Computed values

1. CaPb4S5(010) surface (No. 71), 8.8-Å-thick slab: hybrid DFT (HSE06) calculated E_gap 1.7 eV
2. Bi2AsS(11-20) surface (No. 166), 6.0-Å-thick slab: TM calculated E_gap 0.0 eV